DFT results

AM05 run on tetragonal LuCuSb₂ (P4/nmm) finished: calculated bandgap energy = 0.00 eV
rVV10 run on triclinic C₁₀H₉N₃ (P1̄), at 2 gigapascals finished: calculated bandgap energy = 2.36 eV
optB86b-vdW run on trigonal SnGe₄Si₇ (P3m1) finished: calculated bandgap energy = 0.00 eV
LC-ωPBE run on tetragonal GdHgAsO (P4/nmm) (remark: doubtful: differences from other cells or methods may come from unequal k-meshes, smearings or other settings) finished: calculated bandgap energy = 5.74 eV
HSEsol+SOC run on HfZr4Zn5 (P4/mmm), +1.6% uniaxial strain along [100], other dimensions held finished: calculated bandgap energy = 0.00 eV
GGA-PBEsol run on rhombohedral MgCd₃S₂Se₂ (R3m), ε_biax = +2% in the (0001) plane (remark: doubtful: the gap is so narrow that the bands may be crossed or inverted) finished: calculated bandgap energy = 0.11 eV
TPSS run on tetragonal Ag₂HgSiSe₄ (I4̄2m) (remark: doubtful: the gap is so narrow that the bands may be crossed or inverted) finished: calculated bandgap energy = 0.11 eV
r2SCAN+D3(BJ) run on Ta2Sn3Te10 (P-3m1), +3% biaxial strain in the (0001) plane, other dimensions held finished: calculated bandgap energy = 0.00 eV